Computed values

InGaZnO4 (amorphous, low density, 4.75 g/cm³), O atom (neighbours Ga at 1.83 Å (which has 4 O), Ga at 1.84 Å (4 O), Zn at 2.03 Å (4 O)), no defects, quench #2, broadening = 1 eV, energy calibrated to expt. ZnO peak by r2SCAN with half a core hole (remark: not checked against measurements; a learned potential made the glass) → oxygen K-shell absorption cross-section σ at the spectrum's only peak 1.29 Mb